DFT results

FeSi-type PtAl, face: (2 0 1) by r²SCAN => surface energy γ of the (201) face with its energetically favored termination 1.79 J/m^2